Crystal  Space group  Case  Method  Result
AgCu3  Imma  -  PET-OMat-S (machine-learned potential)  compression modulus 123 GPa
InSn2Te3 (11-20)  P-3m1  8.8 Å film  r2SCAN+SOC  calculated direct band gap 0.588 eV